Simulation summary

Q: What does r2SCAN meta-GGA give for V_C at the Si core of the 30° Shockley partial dislocation in SiC in F4̄3m, #216 (Burgers vector 1/6⟨112⟩, line along ⟨110⟩, glide plane (111), core structure: glide set, with its core atoms paired along the line, one defect per 12.3 Å of line) (remark: not checked against measurements)?
A: The transition level above the bulk valence band (+2/+1, at the core) is 0.62 eV, the transition level above the bulk valence band (+1/0, at the core) is 0.88 eV, the transition level above the bulk valence band (+2/+1, in the bulk) is 1.31 eV and the transition level above the bulk valence band (+1/0, in the bulk) is 1.53 eV.

Task: estimate the r2SCAN meta-GGA result for interstitial Zn at the core of the 30° Shockley partial dislocation with Al core atoms in AlSb in F4̄3m, #216 (Burgers vector 1/6⟨112⟩, line along ⟨110⟩, glide plane (111), core structure: glide set, with its core atoms paired along the line, one defect per 17.5 Å of line) (remark: not checked against measurements).
Answer: transition level above the bulk valence band (+2/0, at the core) 0.67 eV, transition level above the bulk valence band (+2/+1, in the bulk) 0.16 eV and transition level above the bulk valence band (+1/0, in the bulk) 0.37 eV

Task: estimate the r2SCAN meta-GGA result for In-site Ni in the core of the 30° In-core Shockley partial in InP in F4̄3m, #216 (Burgers vector 1/6⟨112⟩, line along ⟨110⟩, glide plane (111), core structure: glide set, with its core atoms paired along the line, one defect per 16.7 Å of line) (remark: not checked against measurements).
Answer: transition level above the bulk valence band (0/-1, in the bulk) 0.40 eV

Q: What does r2SCAN meta-GGA give for interstitial Cu at the core of the 30° Shockley partial dislocation with Al core atoms in AlAs in F4̄3m, #216 (Burgers vector 1/6⟨112⟩, line along ⟨110⟩, glide plane (111), core structure: glide set, with its core atoms paired along the line, one defect per 16.1 Å of line) (remark: not checked against measurements)?
A: The transition level above the bulk valence band (+1/-1, in the bulk) is 1.80 eV.

Q: What does r2SCAN meta-GGA give for Te on Si's site at the perfect screw dislocation in Si in Fd-3m (Burgers vector 1/2⟨110⟩, line along ⟨110⟩, core structure: glide set, reconstructed with a double period, one defect per 15.4 Å of line) (remark: not checked against measurements)?
A: The transition level above the bulk valence band (+1/0, at the core) is 0.33 eV, the transition level above the bulk valence band (+2/+1, in the bulk) is 0.42 eV and the transition level above the bulk valence band (+1/0, in the bulk) is 0.67 eV.

Task: estimate the HSE06 on r²SCAN geometries result for Cu_i at the Ga core of the vacancy-type Frank partial in GaAs in F4̄3m, #216 (b = 1/3⟨111⟩, line direction ⟨110⟩, stacking fault on (111), lowest-energy core structure found, one defect per 16.0 Å of dislocation line) (remark: not checked against measurements; includes the potential of a charged line, which depends on the cell).
Answer: transition level above the bulk valence band (+1/-1, at the core) 0.86 eV